Within LDA, IrCo2NiGe4 in Pm is found to have an atomic volume of 13 Å³/atom.

Ga3BN2As2 in Pm was studied in r2SCAN, where its atomic volume equals 14 Å³/atom.

RuCo2NiGe2 in P3m1 was studied in PBEsol, where its atomic volume equals 12 Å³/atom.

Within evGW@r2SCAN, Rb3NbO8 in I-42m is found to have a theoretical band gap of 7.0 eV.

Within PET-OMAD-S (machine-learned potential), Y3Sc3Al2N8 in R3m (+1.5% uniaxial strain along [1-100]) is found to have an atomic volume of 12 Å³/atom.

Within HSE06, Y3Ni4Zn2 in C2/m is found to have a N(E) within ~0.2 eV of EF of 0.431 states/eV per atom.

Within rev-vdW-DF2, SnGeO3 in P21/c is found to have a harmonic mean of the directional hole effective masses of 1.456 m₀.

Within PBEsol+DMFT, TlNiInF6 in P312 (on the lattice of TlNiGaF6) is found to have a theoretical band gap of 4.0 eV.

Within PBEsol, Ru3Rh3Al2 in Pmmm is found to have an atomic volume of 14 Å³/atom.

Within PBEsol, Hf3Zr2MnGaSb2 in Amm2 (spins ferromagnetic) is found to have a net spin moment of 0.4 μB/atom.

Within PBEsol, Na2WF6 in Immm is found to have a theoretical band gap of 0.0 eV.

Ca4MgCdP2As2 in Cm (-0.5% biaxial strain in the (001) plane) was studied in HSE06, where its theoretical min. direct gap equals 2.086 eV, its E_strained − E_unstrained equals 0.479 meV per atom and its direction-averaged in-plane stress σip (positive for tension) equals -0.548 GPa.

A sheet of Sn3TeSeS4 was studied in PBEsol (remark: doubtful), where its harmonic mean of the directional hole effective masses equals 0.496 m₀.

CsScMnI6 in P312 (+1.5% biaxial strain in the (0001) plane) was studied in HSE06, where its theoretical band gap equals 3.2 eV.

Within r2SCAN, SrCu3O4 in Cmmm is found to have a formation energy of -1.3 eV/atom.

Within HSE06, NiNbO3 in R-3c is found to have a net spin moment of 0.2 μB/atom.

Within PET-OMAD-S (machine-learned potential), SrAsP2 in P-1 is found to have a wavenumber of the lowest-lying optical phonon at the Brillouin zone centre (negative if imaginary) of 68.66 cm-1.

Within PBEsol+SOC, Ba3Ta2CrO9 in P-3m1 is found to have a N(E) within ~0.4 eV of EF of 0.158 states/eV per atom, a largest single-site spin moment (m_max) of 2.280 μB and a magnitude of the largest atomic orbital magnetic moment of 0.029 μB.

Within MACE-MPA-0 (machine-learned potential), MnRuRhGe in F-43m is found to have a shear modulus (VRH average) of 85.74 GPa, an isotropic Young's modulus in the Voigt–Reuss–Hill (VRH) scheme of 229.2 GPa, an elastic stiffness constant C11 of 310.2 GPa, an elastic stiffness constant C12 of 195.1 GPa, an elastic stiffness constant C44 of 112.0 GPa and a ν (Hill average) of 0.336.

C16H10HgN4O2 in P-1 (at 3 GPa) was studied in HSE06+D3(BJ), where its theoretical min. direct gap equals 2.321 eV.

Within PBEsol, TaCu2 in Immm is found to have an atomic volume of 13 Å³/atom.

Ir3Fe in P63/mmc was studied in r2SCAN (remark: not the ground state), where its N(E) within ~0.2 eV of EF equals 0.944 states/eV per atom, its spin polarisation in the vicinity of the Fermi level equals 55.60 % and its largest single-site spin moment (m_max) equals 3.041 μB.

C6H4F4Br2P2 in P-1 (at 3 GPa) was studied in RS-DDH, where its theoretical min. direct gap equals 4.715 eV.

Within LDA, Sc2SeTe2 in R-3m (+0.8% biaxial strain in the (0001) plane) is found to have an atomic volume of 26 Å³/atom.